First-principles data

Q: What does r2SCAN meta-GGA give for the (11-20) surface of Ta7Mo in R-3m (9.2 Å film)?
A: The surface energy is 2.6 J/m2.

Task: estimate the PBEsol+D3(BJ) result for the (10-11) facet of hexagonal Cu3Ge in P63/mmc, no. 194 (12.2 Å film) (remark: doubtful: it includes the strain energy of another functional's geometry).
Answer: surface energy 2.3 J/m2

Task: estimate the HISS result for the (11-20) facet of hexagonal Ti2PtNiAl2 in P-6m2, no. 187 (8.7 Å film) (remark: doubtful: it includes the strain energy of another functional's geometry).
Answer: surface energy 2.2 J/m2

Task: estimate the BEEF-vdW result for the (11-20) facet of rhombohedral Ir3Co in R-3m, no. 166 (8.0 Å film) (remark: doubtful: it includes the strain energy of another functional's geometry).
Answer: surface energy 2.8 J/m2